{"compound": "amorphous InGaZnO4 quenched at 3 K/ps", "system": "Ga atom (bonded to 4 O; to 5 O without the defect; 2.73 Å from the defect) at interstitial H (charge -1; as H on metal; nearest metals In at 1.7 Å, Zn at 2.5 Å, Ga at 2.7 Å, Ga at 2.7 Å and Ga at 3.6 Å)", "method": "HSE06 on r2SCAN geometries", "remark": "such values missed their lab check; a learned potential made the glass; usually not the lowest form at this charge; includes a lasting rearrangement of the glass; the sign means little, as η is near 1", "nuclear quadrupole coupling constant C_Q of ⁷¹Ga [MHz]": -11.8}